HSE run on Al2O3 layer on the (001) surface of silicon, O atom (bonded to 3 Al at 1.79 to 1.93 Å; 2.5 Å from the defect's centre; 4.6 Å into the amorphous Al2O3 from the interface) at an O vacancy (charge 0; 4.3 Å into the amorphous Al2O3 from the interface) in a stack (remark: one small model of the interface) finished: net charge on O from ground-state IAO population analysis = -0.89 e
PBE0-D3(BJ)//ωB97X-D3(BJ) run on the gas-phase dissociative ionization e⁻ + BH(NMe2)2 → BH(NMe2) + NMe2⁺ (rearranged) + 2 e⁻ (remark: not checked against measurements) finished: thermodynamic threshold (T = 0 K) = 10.52 eV
HISS run on alpha-quartz SiO2 (space group P3221), Sn on Si's site next to a vacancy of Si, net spin 1 μB at charge -1 and 0 μB at charge -2, in a metastable form at charge -2 (remark: the same atoms are lower as another defect; it has rearranged away from the named sites; one vibration describes it poorly; the carrier changes its orbital on the way; from an extrapolated curve; such barriers missed their lab check, and real ones can be far lower) finished: classical activation energy for hole capture at charge -2, from the CC diagram = 1.31 eV
HSE run on GaN, W interstitial (W_i), charge +2, spin 1, about Cs symmetry, nucleus: Ga with 4 N at 1.91 to 2.00 Å, 2.86 Å from the atom with the most spin finished: Voronoi spin population of the atom = 0.016 electrons, integrated s spin density inside the atomic PAW sphere = 0.005 electrons, p-orbital spin population in the atom's PAW sphere = 0.003 electrons, d-orbital spin population in the atom's PAW sphere = 0.006 electrons
r²SCAN run on amorphous In-Ga-Zn oxide (In:Ga:Zn = 2:3:1), In atom (bonded to 3 O and 1 H; to 4 O without the defect; 1.82 Å from the defect) at an O vacancy holding one H (charge +1; as H on metal; the missing O was bonded to 2 In and 1 Ga; nearest metals Ga at 1.9 Å, In at 1.9 Å, In at 2.5 Å, Ga at 2.9 Å and Zn at 3.0 Å) (remark: not checked against measurements; a learned potential made the glass; without the cell's charged background, about 0.2 eV higher per unit of positive charge; with the core hole its sign may differ) finished: In 1s binding energy shift in the initial-state approximation, relative to the In mean in the pristine film = 0.71 eV, In 1s binding energy shift without final-state effects, relative to the same atom in the absence of the defect = 0.73 eV
r2SCAN+rVV10 run on Al2SSe2 quintuple layer of α-In2Se3 type (Se-Al-S-Al-Se from the top), single-domain polarization reversal in a frozen cell, starting from fourfold metal below, sixfold above, reaction coordinate s = path length in all-atom coordinates (remark: not checked against measurements) finished: electric potential of the vacuum above relative to the vacuum below at s = 1.99 Å = 0.00 V
HSE06-D3(BJ)//r2SCAN+rVV10 run on bare α-Al2O3(0001), reaction Ta(NMe2)5 → Ta(NMe2)4* + NMe2* (dissociative adsorption), 1.37 nm² cell finished: theoretical band gap of the thin slab before the reaction step (surface states included) = 6.16 eV, vacuum-aligned highest occupied eigenvalue of the initial slab = -7.43 eV, energy of the slab's lowest unoccupied state relative to the vacuum level before reaction = -1.27 eV, theoretical thin-slab band gap including surface states with the products adsorbed = 1.75 eV
r2SCAN with semicore states run on indium gallium oxide (amorphous, 1 In per 1 Ga), O atom (bonded to 1 In and 2 Ga at 1.82 to 2.15 Å), quenched sample no. 5, free of defects (remark: such values missed their lab check; a learned potential made the glass) finished: NQCC C_Q for ¹⁷O = 5.16 MHz
HSE run on extra hydrogen atom in an interstitial position near the boundary between HfO2/SiO2 and the (001) face of Si0.75Ge0.25 strained to match silicon, 0.0 Å into the Si0.75Ge0.25 from interface 1, the upper (001) face of Si0.75Ge0.25 against SiO2, bonded to 1 Ge + 1 Si at charge +1, bonded to 1 Si at charge -1 (remark: one site in one model) finished: net spin magnetic moment in charge state 0 = 1 μ_B, shortest bond distance from the H atom, to a neighbouring Si, charge state 0 = 1.482 Å, atomic charge of H in the intrinsic atomic orbital basis, charge state 0 = -0.14 e, Hirshfeld spin on the main spin-bearing atom, Ge, q = 0 = 0.44 μ_B
RPBE//rev-vdW-DF2 run on Ti(cyclo[CCHCHCHCH])Cl3* → TiCl3* + cyclo[CCHCHCHCH]* on the Si/Ti-terminated Ti5Si3(0001) surface (remark: a bond is so stretched that an adsorbate may be little more than its pieces; the program warned about an electronic state) finished: transition-state energy relative to the adsorbed reactant = 0.25 eV
r²SCAN run on indium gallium oxide (amorphous, 2 In per 1 Ga), In atom (neighbours O at 2.13, 2.13, 2.15, 2.33 and 2.46 Å; nearest metal Ga at 2.93 Å; 1.96 Å from the defect) with the most spin in its sphere at an O vacancy (charge +1; the missing O was bonded to 2 In and 1 Ga; nearest metals In at 2.0 Å, Ga at 2.0 Å, In at 2.0 Å, In at 3.5 Å and In at 3.9 Å) (remark: a learned potential made the glass; the structure isn't a minimum in HSE06; it may ionize in a larger cell; this form is never the stable one in HSE06) finished: local s spin magnetization inside the PAW sphere = 0.063 electrons, p-orbital spin population in the atom's PAW sphere = 0.040 electrons, d-projected spin population within the atomic PAW sphere = 0.008 electrons
RPBE ΔSCF on r2SCAN+rVV10 geometries run on pristine Al(111), surface Al atom (bonded to H and 6 Al; 0.3 Å above the adsorbate-free surface's top heavy atom) beside the adsorbed product of the step SiH3* → SiH2* + H* (earlier: SiH4 dissociates at its bond to H), areal coverage of 0.91 per square nanometer (remark: its lab check passed, but had no case like this; the product may have lower forms) finished: Al 2p3/2 core-level binding energy relative to EF (calibrated against one experimental peak) = 72.51 eV, Al 2p3/2 core-level shift with respect to the substrate line = -0.13 eV
RPBE run on diffusion of the pair of substitutional Cl and a vacancy on Rh sites along the Σ5 (310)[001] symmetric tilt grain boundary in CsCl-type RhAl (remark: not checked against measurements) finished: point-defect segregation energy from bulk RhAl (negative if exothermic) = -1.93 eV
optB86b-vdW on r2SCAN geometries run on hexagonal TiB2 (space group P6/mmm), vacancy-mediated Os diffusion, substituting for Ti, as a complex with a vacant Ti site (remark: not checked against measurements; may not be converged with the cell's size) finished: solute–vacancy binding enthalpy at 0 K (positive when the pair is bound) = 0.90 eV
r2SCAN+rVV10 on r2SCAN geometries run on interstitially incorporated Ir in amorphous AlN, charge state +3, EF at midgap, averaged over the lowest-energy site of each cell (remark: not checked against measurements; a learned potential made the glass; charge or spin leaves the guest in some cells) finished: formation energy in the Ir-rich limit (bulk Ir reference) = 5.60 eV, solution energy relative to a free iridium atom = -1.98 eV
one-shot HSE06 on r2SCAN+rVV10 orbitals and geometries run on free-standing 4-cation-layer film of hexagonal P-3m1 La2O3 with (0001) faces, 3.9 × 3.9 × 6.1 Å cell setting, 2×2 lateral supercell, uptake of 3 HF per 53 Å² of each surface (remark: not checked against measurements; the film left that phase as it relaxed, and what it became depends on the search; the phase may yet survive in DFT; sensitive to the arrangement of H; the k-mesh can miss a band edge) finished: E_vac − E_VBM averaged over both surfaces = 5.78 eV, mean of the top- and bottom-surface EAs = 0.81 eV, theoretical band gap (counting any surface states) = 5.0 eV